DFT results

1. Ca4Ag2In (P63/mmc): DFT (r2SCAN) reflectance at a wavelength of 450 nm 47 %, reflectance at a wavelength of 550 nm 63 %, reflectance at a wavelength of 633 nm 69 %, reflectance at a wavelength of 650 nm 70 %
2. TeO3 (tellurium(VI) oxide) (Pnna): DFT (r2SCAN) ⟨V_Bader⟩(Te) 8.7 Å³, ⟨V_Bader⟩(O) 14.4 Å³
3. Ti3Zn5 (I4/mmm): DFT (r2SCAN) density of states at the Fermi level 0.40 per eV per atom
4. RbSr3Br7 (C2/m): r2SCAN+rVV10 ⟨V_Bader⟩(Rb) 31.6 Å³, ⟨V_Bader⟩(Sr) 19.5 Å³, ⟨V_Bader⟩(Br) 41.8 Å³
5. Nb2PdTe6 (C2/m): r2SCAN+rVV10 λ at the reflectance dip 500 nm, reflectivity at the dip 40 %
6. Y2O2S (diyttrium dioxide sulfide) (P63/mmc): DFT (r2SCAN) effective mass of electrons 0.68 m_e
7. C18H6S3 (P21): r2SCAN+rVV10 nearest-neighbour C–H distance 1.08 Å, closest C–C contact distance 1.39 Å, nearest-neighbour C–S distance 1.78 Å
8. LaMn2Rh3 (P6/mmm): DFT (r2SCAN) La 5d PDOS per atom integrated over occupied states 2.2, band center ε_5d − E_F of occupied La states -2.57 eV, La 4f PDOS per atom integrated over occupied states 0.2, band center ε_4f − E_F of occupied La states -1.86 eV, Mn 3d PDOS per atom integrated over occupied states 5.5, band center ε_3d − E_F of occupied Mn states -3.09 eV